cubic InCr2S4 (Fd-3m) by r2SCAN => cell volume per atom 20 Å³/atom
La2AuIn2 (C2/m) by r2SCAN => cell volume per atom 29 Å³/atom